{"compound": "chloroform", "space_group": "#62", "method": "r2SCAN+rVV10", "field gradient Vzz (C) [×10²¹ V/m²]": -4.08, "field gradient's asymmetry (C)": 0.02, "field gradient Vzz (H) [×10²¹ V/m²]": 2.64, "field gradient's asymmetry (H)": 0.00, "quadrupole coupling size (H) [MHz]": 0.182, "highest NQR line (H) [MHz]": 0.137}
{"compound": "Co4Hf3Mg", "space_group": "#166", "method": "DFT-r2SCAN", "states at the Fermi level [per eV per atom]": 0.34}
{"compound": "NiSe2O6", "space_group": "#14", "method": "r2SCAN+U", "elastic constant (C46) [GPa]": 9.8}
{"compound": "Er2TbSmN4", "space_group": "#10", "method": "DFT-r2SCAN", "remark": "4f levels left out", "calculated least direct gap [eV]": 0.31}